Calculated properties

Within r2SCAN + spin-orbit coupling + Boltzmann transport with a constant mean free path, B2 AuY (r2SCAN structure) (remark: the same calculation in r2SCAN missed its lab check) is found to have a normal Hall coefficient at 295 K (low field, negative for n-type conduction) of 0.161 ×10⁻¹⁰ m³/C.